Computed values

r2SCAN gives Ba4CoNb3O12 (R-3m) a density of 6.52 g/cm3, a ΔE vs. competing phases of 35 meV per atom, a cohesion energy of 6.31 eV atom⁻¹ and a DOS at E<sub>F</sub> of 0.14 per eV per atom. r2SCAN predicts that cobalt nitride (CoN) (No. 131) has a density of 6.24 g/cm3, a ΔE vs. competing phases of 381 meV per atom, a cohesion energy of 4.39 eV atom⁻¹ and a DOS at E<sub>F</sub> of 0.32 per eV per atom. r²SCAN+rVV10 predicts that LiLu2AgO4 (P2/m) has a density of 7.92 g/cm3 and a cohesion energy of 5.95 eV atom⁻¹. r2SCAN predicts that ZnBeO2 (P41212) has a density of 4.73 g/cm3, a ΔE vs. competing phases of 56 meV per atom and a cohesion energy of 4.96 eV atom⁻¹. r2SCAN predicts that AlGe<sub>2</sub>LiP<sub>4</sub> (No. 82) has a density of 3.12 g/cm3, a ΔE vs. competing phases of 18 meV per atom and a cohesion energy of 3.67 eV atom⁻¹. r2SCAN gives the Sc-V-Ru-Pt compound Sc<sub>15</sub>VRu<sub>8</sub>Pt<sub>8</sub> (No. 216) (no spin) a density of 9.65 g/cm3, a cohesion energy of 5.99 eV atom⁻¹ and a DOS at E<sub>F</sub> of 0.451 per eV per atom. r2SCAN predicts that Ni2PtAl2Ge (P4/mmm) has a density of 9.44 g/cm3, a ΔE vs. competing phases of 137 meV per atom, a cohesion energy of 4.89 eV atom⁻¹ and a DOS at E<sub>F</sub> of 0.32 per eV per atom. r2SCAN gives CaGeO<sub>3</sub> perovskite (No. 62) a density of 5.15 g/cm3, a ΔE vs. competing phases of 65 meV per atom and a cohesion energy of 5.37 eV atom⁻¹. Experiment gives it a density of 5.17 g/cm³ (perovskite). r²SCAN+rVV10 gives lanthanum iridium selenide (LaIrSe<sub>3</sub>) (No. 62) a density of 8.52 g/cm3 and a cohesion energy of 5.31 eV atom⁻¹. r2SCAN predicts that ruthenium niobium oxide (Ru<sub>7</sub>Nb<sub>3</sub>O<sub>20</sub>) (No. 59) has a density of 6.62 g/cm3, a ΔE vs. competing phases of 41 meV per atom, a cohesion energy of 5.72 eV atom⁻¹ and a DOS at E<sub>F</sub> of 0.24 per eV per atom. r2SCAN predicts that Pd3As4P2 (Pca21) has a density of 6.99 g/cm3, a ΔE vs. competing phases of 67 meV per atom, a cohesion energy of 3.72 eV atom⁻¹ and a DOS at E<sub>F</sub> of 0.21 per eV per atom. r²SCAN+rVV10 gives pyrite-type CdSe<sub>2</sub> a density of 6.14 g/cm3, a ΔE vs. competing phases of 18 meV per atom and a cohesion energy of 2.71 eV atom⁻¹. r2SCAN gives Y5Os3 (P4/ncc) a density of 9.02 g/cm3, a ΔE vs. competing phases of 100 meV per atom, a cohesion energy of 5.79 eV atom⁻¹ and a DOS at E<sub>F</sub> of 0.51 per eV per atom. r²SCAN+rVV10 gives cesium silver iodide (CsAg<sub>2</sub>I<sub>3</sub>) (No. 115) a density of 5.26 g/cm3, a ΔE vs. competing phases of 21 meV per atom and a cohesion energy of 2.68 eV atom⁻¹. r2SCAN predicts that nickel aluminum silicide (Ni<sub>9</sub>AlSi<sub>2</sub>) (No. 164) has a density of 8.00 g/cm3, a ΔE vs. competing phases of 4 meV per atom, a cohesion energy of 5.00 eV atom⁻¹ and a DOS at E<sub>F</sub> of 0.61 per eV per atom. r2SCAN predicts that scandium germanide (Sc<sub>5</sub>Ge<sub>4</sub>) (No. 92) has a density of 4.83 g/cm3, a ΔE vs. competing phases of -6 meV per atom, a cohesion energy of 4.89 eV atom⁻¹ and a DOS at E<sub>F</sub> of 0.41 per eV per atom. r²SCAN+rVV10 predicts that OsSTe (No. 198) has a density of 10.56 g/cm3, a ΔE vs. competing phases of 84 meV per atom and a cohesion energy of 4.98 eV atom⁻¹. r2SCAN gives Ca<sub>4</sub>CsNb<sub>5</sub>O<sub>20</sub>W (No. 2) a density of 4.47 g/cm3, a ΔE vs. competing phases of 56 meV per atom and a cohesion energy of 6.41 eV atom⁻¹. r²SCAN+rVV10 predicts that rubidium copper niobium telluride (Rb<sub>2</sub>CuNbTe<sub>4</sub>) (No. 5) has a density of 4.83 g/cm3, a ΔE vs. competing phases of 1 meV per atom and a cohesion energy of 3.60 eV atom⁻¹. r2SCAN predicts that B<sub>4</sub>CoGa<sub>3</sub>O<sub>12</sub> (No. 148) has a density of 4.98 g/cm3, a ΔE vs. competing phases of 16 meV per atom and a cohesion energy of 5.83 eV atom⁻¹. r2SCAN predicts that Ni5Pt3O12 (R-3) has a density of 8.79 g/cm3, a ΔE vs. competing phases of 21 meV per atom and a cohesion energy of 4.62 eV atom⁻¹. r2SCAN predicts that BiC<sub>4</sub>Ti<sub>5</sub> (No. 166) has a density of 6.60 g/cm3, a cohesion energy of 6.43 eV atom⁻¹ and a DOS at E<sub>F</sub> of 0.375 per eV per atom. r2SCAN predicts that Mg<sub>6</sub>O<sub>78</sub>PdTe<sub>35</sub> (No. 1) has a density of 5.77 g/cm3, a ΔE vs. competing phases of 18 meV per atom and a cohesion energy of 3.88 eV atom⁻¹. r2SCAN gives In7GaAl8As16 (P-4) a density of 4.74 g/cm3, a ΔE vs. competing phases of 6 meV per atom and a cohesion energy of 3.45 eV atom⁻¹.